Simulation summary

| crystal | system | theory | remark | result |
|---|---|---|---|---|
| hydroxylated m-HfO2(-111) with terminal and bridging OH coverages of 2.3 and 2.3 nm⁻² | C atom (in C9H16HfN2; bonded to 3 H and N; one of 3 alike) of the adsorbed product of the step O-Hf(C5H5)(NMe2)2* + O → O-Hf(C5H5)(NMe2)(NMeCH2)* + OH (earlier: HfCp(NMe2)3 binds at O-H and loses NMe2 as HNMe2), adsorption density 0.76 nm⁻² | r²SCAN+rVV10 | the product may have lower forms | shortest bond length C-H 1.09 Å; longest bond length C-H 1.10 Å; bond length C-N 1.48 Å; height above the adsorbate-free surface's top heavy atom 1.7 Å |
| reaction Al(EtCp)Cl2* → AlCl2* + (EtCp)* on Al-terminated Ni2Al3(10-11) | - | harmonic transition-state theory on RPBE//rev-vdW-DF2 | - | log10 of the forward rate constant in s⁻¹ (200 °C) 4.6; log10 of the forward rate constant in s⁻¹ (300 °C) 5.9; log10 of the forward rate constant in s⁻¹ (400 °C) 6.7; log10 of the backward rate constant in s⁻¹ (300 °C, per site at unit coverages) 4.0; log10 of the reaction probability per collision from the gas (300 °C) -0.6 |